At the DFT-PBE level, orthorhombic Nb4C3N [Fmm2, orthorhombic] shows an electronic DOS in a window of about ±0.4 eV centered on the Fermi energy of 0.661 states/eV per atom.
According to DFT-PBEsol, MnPd2 [Pnma] (-2% biaxial strain in the (001) plane) has an electronic DOS in a window of about ±0.4 eV centered on the Fermi energy of 0.591 states/eV per atom, a maximum spin magnetic moment on a single atom of 3.672 μ_B, an E_strain of 11.37 meV atom⁻¹ and a ⟨σ∥⟩ (tension positive) of -6.458 GPa. As measured, unstrained MnPd2 (orthorhombic, Pnma) has an ordered moment of 4 μB (powder, for Mn, sample with 32 at% Mn, neutron diffraction).
According to DFT-PBE, monoclinic InAl2As2Sb [Cm, monoclinic] has a mean distance between the indium site and the 4 closest atoms of 2.718 angstrom.
At the DFT-PBEsol level, cubic TiCl2 [Fm-3m, cubic] shows a Hill-averaged shear modulus GH of 33.64 GPa, a VRH-averaged elastic modulus E of 86.33 GPa, a maximum spin magnetic moment on a single atom of 1.606 μ_B, a VRH Poisson's ratio of 0.283, a polycrystalline longitudinal elastic wave velocity vl of 5.686 km/s and an aggregate shear-wave velocity VS of 3.127 km/s.
According to DFT-PBE, monoclinic Pt4SiGe3 [Pm, monoclinic] has a mean distance between the platinum site and the 4 closest atoms of 2.527 angstrom.
At the DFT (LDA) level, alpha-NiS shows an electronic DOS in a window of about ±0.2 eV centered on the Fermi energy of 0.598 states/eV per atom and an average Fermi velocity of 3.680 10⁵ m/s.
At the DFT-PBEsol level, cubic LaBiAl2O6 [Fm-3m, cubic] shows a formation energy of -2.80 eV atom⁻¹.
According to DFT (LDA), antiperovskite Co3SnC (ferromagnetic order) has an electronic DOS in a window of about ±0.2 eV centered on the Fermi energy of 0.989 states/eV per atom, a DOS spin polarization near EF of 14.09 % and a maximum spin magnetic moment on a single atom of 0.240 μ_B.